formula; symmetry; case; method; remark; result
Li2AgSbS4; I-42m; -; r2SCAN; -; atomic volume 22.4 A^3/atom
Sr2PtBON; P4/nmm; -; r2SCAN+rVV10; -; E_f -1.73 eV/atom
ThRu2B2; Fddd; (110) surface; r2SCAN; -; work function φ 4.40 eV
CeCuSi; P63/mmc; -; r2SCAN; -; E_f -0.64 eV/atom
Pb2ThO4; I4/mmm; element: O, temperature: 1200, vacancies: 2; PET-MAD corrected by r2SCAN+U, by classical dynamics; from a line fitted to a curved Arrhenius plot; O diffusion activation energy Ea (2% of O sites vacant, MD with a DFT-corrected MLIP) 0.56 eV
pyrochlore lanthanum hafnate; Fd-3m; -; PBEsol; -; incompressibility 174 GPa
Mg2Sb3I; C2/c; -; r2SCAN+rVV10; -; calculated minimum direct band gap 1.71 eV
Ta6SnTe; Cmcm; -; r2SCAN; -; atomic volume 21.2 A^3/atom
Hf3Au4Sn4; Cm; -; r2SCAN; -; atomic volume 23.9 A^3/atom
H2Si4C4O; R-3m; -; r2SCAN; -; "modulus of rigidity 55 GPa; Young modulus 131 GPa"
OsInGa2; P-421m; -; r2SCAN+rVV10; -; "modulus of rigidity 72 GPa; Young modulus 183 GPa"
Zn14InGa3O20; P2/m; -; r2SCAN; -; magnetic moment per atom 0.00 μB/atom
Pt2B; Pnnm; -; r2SCAN; -; "formation energy ΔEcp relative to the most competing phases 37 meV per atom; DOS(EF) 0.28 per eV per atom"
Cs2VSbSeS4; Pnma; (011) surface, slab: large; the study of adsorption in HSE06 (starting from r2SCAN+rVV10's structures); -; E_ads(H) from HSE06 -0.09 eV
ordered W0.75Mo0.25S2; P-6m2; -; r2SCAN+D4; -; "modulus of rigidity 40 GPa; Young modulus 98 GPa"
CsLuO2; P6_3/mmc; -; HSE06; -; calculated band gap 4.04 eV